{"compound": "PtB", "space_group": "I4/mmm", "system": "(100) surface, 5.7 Å film", "method": "TM", "work function [eV]": 4.95}
{"compound": "CsMo3S3", "space_group": "P63/m", "system": "Ru substituting for Mo, 1 in 12", "method": "SOGGA", "remark": "doubtful: the moment doesn't fit the electron count, so bands are partly filled on this k-mesh", "theoretical gap between filled and empty levels [eV]": 0.000}